Calculated properties

Crystal & Symmetry & Method & Refractive index at 589 nm (along a) & Refractive index at 589 nm (along b) & Refractive index at 589 nm (along c) \\
\hline
H3STl & Pmc21 & r²SCAN+rVV10 shifted to the HSE06 gap & 2.36 & 2.11 & 2.27 \\